{"formula": "CdPbF₄", "sg": "P4/mmm, no. 123", "xc": "LDA", "calculated Eg (direct) [eV]": 3.477}
{"formula": "ordered Ge₀.₅Si₀.₅O₂", "sg": "P6₃mc, no. 186", "xc": "mBJ", "calculated Eg (direct) [eV]": 6.952}
{"formula": "cassiterite (stannic oxide)", "case": "+0.5% biaxial strain in the (001) plane", "xc": "HSE06@PBE", "calculated Eg (direct) [eV]": 2.296, "measured": "unstrained SnO2 (P42/mnm): band gap 3.5 eV (approximate)"}
{"formula": "Cd₂SrAs₂", "sg": "P3̄m1, no. 164", "case": "+1.2% biaxial strain in the (0001) plane", "xc": "r²SCAN+D3(BJ)", "calculated Eg (direct) [eV]": 0.716}
{"formula": "TaYBr₇Cl", "sg": "P1, no. 1", "xc": "HSE06", "calculated Eg (direct) [eV]": 2.451}
{"formula": "sodium indate", "sg": "R3̄m, no. 166", "xc": "GW (G0W0 from PBE)", "calculated Eg (direct) [eV]": 3.334, "measured": "band gap 3.9 eV (powder)"}
{"formula": "B1 calcium monotelluride", "case": "+2% uniaxial strain along [001]", "xc": "GW (G0W0 from PBE)", "calculated Eg (direct) [eV]": 3.942}
{"formula": "ordered W₀.₅Mo₀.₅Te₂", "sg": "P6̄m2, no. 187", "xc": "HSE06@PBE", "calculated Eg (direct) [eV]": 1.466}